DFT results

| compound | system | theory | remark | result |
|---|---|---|---|---|
| a-HfO2 with a surface OH coverage of 6.7 per nm² | (cyclopentadienyl)tris(dimethylamido)hafnium adsorbed on a full inhibitor layer of methanesulfonic acid (bound by MeSO3H + OH* → CH3SO3* + H2O; 4.2 per nm²), 1.19 nm² cell | transition-state theory on r2SCAN+rVV10 | not checked against measurements; one patch of a glass that a learned potential made; with estimated vibrations | Arrhenius activation energy of molecular desorption (250 °C) 0.66 eV; log10 of the prefactor of molecular desorption in s⁻¹ (250 °C) 19.1; log10 of the rate constant of molecular desorption in s⁻¹ (150 °C) 11.3; log10 of the rate constant of molecular desorption in s⁻¹ (250 °C) 12.8 |
| β-Si3N4(0001) slab carrying 6.0 OH and 6.0 NH surface groups per nm² | acetic acid adsorbed, 1.50 nm² cell | transition-state theory on ωB97M-V//r2SCAN+rVV10 | not checked against measurements; the slab has a lower form | Arrhenius activation energy of molecular desorption (250 °C) 0.71 eV; log10 of the rate constant of molecular desorption in s⁻¹ (150 °C) 8.2; log10 of the rate constant of molecular desorption in s⁻¹ (250 °C) 9.8; log10 of the rate constant of molecular desorption in s⁻¹ (350 °C) 10.9; log10 of the rate constant of molecular desorption in s⁻¹ (450 °C) 11.7 |
| bare (0001) face of ruthenium | HfCl4 adsorbed on a full inhibitor layer of pivalic acid (bound by tBuCOOH → C5H9O2* + ½ H2; 3.8 per nm²), less one molecule per cell,, 1.57 nm² cell | transition-state theory on optB88-vdW//r2SCAN+rVV10 | not checked against measurements; it binds more strongly between the inhibitors; with estimated vibrations | Arrhenius activation energy of molecular desorption (250 °C) 0.57 eV; log10 of the rate constant of molecular desorption in s⁻¹ (150 °C) 9.7; log10 of the rate constant of molecular desorption in s⁻¹ (250 °C) 11.0; log10 of the rate constant of molecular desorption in s⁻¹ (350 °C) 11.8 |
| bare (110) face of tungsten | methoxo(methyl)bis(methylcyclopentadienyl)hafnium adsorbed, 1.13 nm² cell | transition-state theory on rev-vdW-DF2//r2SCAN+rVV10 | this method missed its lab check on desorption; crowded by its periodic images; the adsorbed molecule has a nearly broken bond | Arrhenius activation energy of molecular desorption (250 °C) 2.66 eV; log10 of the rate constant of molecular desorption in s⁻¹ (150 °C) -10.2; log10 of the rate constant of molecular desorption in s⁻¹ (250 °C) -4.1; log10 of the rate constant of molecular desorption in s⁻¹ (350 °C) 0.0; log10 of the rate constant of molecular desorption in s⁻¹ (450 °C) 2.9 |
| bare (111) face of copper | bis(cyclopentadienyl)ruthenium adsorbed on a full inhibitor layer of ethanol (bound by EtOH → C2H5O* + ½ H2; 4.7 per nm²), less one molecule per cell,, 1.48 nm² cell | transition-state theory on optB88-vdW//r2SCAN+rVV10 | not checked against measurements; with estimated vibrations | Arrhenius activation energy of molecular desorption (250 °C) 0.65 eV; log10 of the rate constant of molecular desorption in s⁻¹ (150 °C) 8.6; log10 of the rate constant of molecular desorption in s⁻¹ (250 °C) 10.1; log10 of the rate constant of molecular desorption in s⁻¹ (350 °C) 11.0 |
| W native oxide, modeled as a-WO3 with 4.1 OH/nm² | butanal adsorbed, 1.46 nm² cell | transition-state theory on HSE06-D3(BJ)//r2SCAN+rVV10 | not checked against measurements; one patch of a glass that a learned potential made | Arrhenius activation energy of molecular desorption (250 °C) 0.87 eV; log10 of the rate constant of molecular desorption in s⁻¹ (150 °C) 6.9; log10 of the rate constant of molecular desorption in s⁻¹ (250 °C) 8.9; log10 of the rate constant of molecular desorption in s⁻¹ (350 °C) 10.3; log10 of the rate constant of molecular desorption in s⁻¹ (450 °C) 11.2 |
| amorphous Al2O3 with 7.2 OH per nm² | MoCl5 adsorbed on a full inhibitor layer of phenol (bound by phenol + OH* → C6H5O* + H2O; 3.6 per nm²), 1.11 nm² cell | transition-state theory on rev-vdW-DF2//r2SCAN+rVV10 | not checked against measurements; one patch of a glass that a learned potential made; the slab has a lower form; with estimated vibrations | Arrhenius activation energy of molecular desorption (400 °C) 0.48 eV; log10 of the rate constant of molecular desorption in s⁻¹ (250 °C) 11.9; log10 of the rate constant of molecular desorption in s⁻¹ (400 °C) 13.0 |
| methyl-functionalized amorphous SiO2 (model of SiOCH) with 2.8 Si-CH3/nm² and 1.4 OH/nm² | dichlorobis(cyclopentadienyl)hafnium adsorbed, 1.45 nm² cell | transition-state theory on ωB97M-V//r2SCAN+rVV10 | not checked against measurements; one patch of a glass that a learned potential made; the slab may have a lower form | Arrhenius activation energy of molecular desorption (250 °C) 0.86 eV; log10 of the rate constant of molecular desorption in s⁻¹ (150 °C) 8.0; log10 of the rate constant of molecular desorption in s⁻¹ (250 °C) 10.0; log10 of the rate constant of molecular desorption in s⁻¹ (350 °C) 11.3; log10 of the rate constant of molecular desorption in s⁻¹ (450 °C) 12.2 |